Computed values

## triclinic Br3I3IrLi2 (P1, No. 1)
PBEsol+SOC results
remark: doubtful: it includes the strain energy of another functional's geometry
Li2IrBr6–Li2IrI6 mixing energy (P-31m endmembers as reference): -0.55 meV per atom